When rhombohedral nickel(III) sulfide (R-3c) is calculated with r²SCAN, the field gradient Vzz (Ni) is -0.40 ×10²¹ V/m², the field gradient's asymmetry (Ni) is 0.00, the quadrupole coupling size (Ni) is 1.55 MHz, the highest NQR line (Ni) is 0.776 MHz, the field gradient Vzz (S) is -7.80 ×10²¹ V/m² and the field gradient's asymmetry (S) is 0.04.
When monoclinic RbAcHgO3 (P21/m) is calculated with r2SCAN+SOC, the valence spin splitting is 0.00 meV, the valence spin splitting coefficient α is 0.00 eV Å, the conduction spin splitting is 0.00 meV and the conduction spin splitting coefficient α is 0.00 eV Å.
When orthorhombic PdPtAuIn (Pmmm) is calculated with r²SCAN, the permittivity at 633 nm (ε1) is -9.0 and the permittivity at 633 nm (ε2) is 25.
When Cr9Ru4 (R-3m) is calculated with r²SCAN, the formation energy is 0.28 eV per atom.
We ran r²SCAN on Co22B6Sb (Fm-3m) and found that its magnetisation is 1.35 T and its spin polarisation at Fermi level is -41 %.
We ran r2SCAN+U+rVV10 on monoclinic Ni(SO4)2 (C2/m) and found that its gap slope with pressure is 127 meV/GPa, its theoretical gap slope with log volume is -1.91 eV, its theoretical least direct gap slope with log volume is -2.53 eV, its log moment slope with log volume is 3.66 and its hydrostatic bulk modulus is 15.0 GPa.
We ran r²SCAN on hexagonal praseodymium(III) hydroxide and found that its electron mass (in the ab plane) is 0.64 m_e and its electron mass (along c) is 0.56 m_e.
When cubic Ba2MgPtO6 (Fm-3m) is calculated with r²SCAN, the highest NQR line (O) is 2.05 MHz.
We ran r2SCAN+rVV10 on monoclinic CuAl5Po8 (C2) and found that its formation energy is -0.23 eV per atom.
We ran r2SCAN+SOC on triclinic C26H22Bi2Br6S4 (P-1) and found that its r2SCAN gap with the coupling is 1.63 eV.
When trigonal Yb3Rh2H12 (P-3m1) is calculated with r²SCAN, the mean Bader charge (Yb) is 1.59 e, the mean Bader charge (Rh) is -0.02 e and the mean Bader charge (H) is -0.39 e.
When LaSc2Te4 (Cmcm) is calculated with r2SCAN+rVV10, the reflectance (450 nm) is 39 %, the reflectance (550 nm) is 35 %, the reflectance (633 nm) is 31 % and the reflectance (650 nm) is 30 %.
When tetragonal VMo2Si (P42/mmc) is calculated with r²SCAN, the colour CIELAB (L*) is 82, the colour CIELAB (a*) is 0.00, the colour CIELAB (b*) is 3 and the colour CIELAB (C*) is 3.
We ran r²SCAN on monoclinic TaPd2Cu2 (C2/m) and found that its states at the Fermi level per eV per atom of its element (Ta 5d) is 0.61, its states at the Fermi level per eV per atom of its element (Pd 4d) is 0.17 and its states at the Fermi level per eV per atom of its element (Cu 3d) is 0.055.
When monoclinic Sr2VS4 (P21/m) is calculated with r2SCAN+rVV10, the gap slope with pressure is -32.0 meV/GPa, the theoretical gap slope with log volume is 1.17 eV, the theoretical least direct gap slope with log volume is 0.43 eV, the log moment slope with log volume is 0.39 and the hydrostatic bulk modulus is 36.5 GPa.
We ran r²SCAN on monoclinic Fe2Pd5Pt2 (C2/m) and found that its elastic constant (C44) is 99.0 GPa, its elastic constant (C55) is 60.9 GPa, its elastic constant (C66) is 101 GPa, its elastic constant (C15) is 16.3 GPa, its elastic constant (C25) is 3.8 GPa and its elastic constant (C35) is -23.3 GPa.
When monoclinic Cu2GeTe2 (C2/c) is calculated with r2SCAN+rVV10, the states at the Fermi level per eV per atom of its element (Cu 3d) is 0.007, the states at the Fermi level per eV per atom of its element (Ge 4s) is 0.00, the states at the Fermi level per eV per atom of its element (Ge 4p) is 0.012, the states at the Fermi level per eV per atom of its element (Te 5s) is 0.001 and the states at the Fermi level per eV per atom of its element (Te 5p) is 0.019.
When Hf5ZrZn6 (Immm) is calculated with r²SCAN, the field gradient Vzz (Zr) is 0.27 ×10²¹ V/m², the field gradient's asymmetry (Zr) is 0.09, the quadrupole coupling size (Zr) is 1.14 MHz and the highest NQR line (Zr) is 0.340 MHz.
When orthorhombic HfNbMo4 (Cmmm) is calculated with r²SCAN, the quadrupole coupling size (Nb) is 4.54 MHz and the highest NQR line (Nb) is 0.743 MHz.
When tetragonal YScSn (I4/mmm) is calculated with r²SCAN, the magnetic moment is 0.30 μB per atom.
When Ca6N3ICl2 (P-3m1) is calculated with HSE06, the theoretical band gap is 3.32 eV.
When YZrRu6B4 (Pmmm) is calculated with r²SCAN, the magnetic moment is 0.01 μB per atom.
When C8H16B2CaN4 (Ccce) is calculated with r2SCAN+rVV10, the energy above hull is 366 meV/atom, the cohesive energy is 4.41 eV/atom and the density is 1.23 g/cm³.
When Hf(AsO4)F (C2/m) is calculated with r²SCAN, the elastic constant (C46) is -2.8 GPa.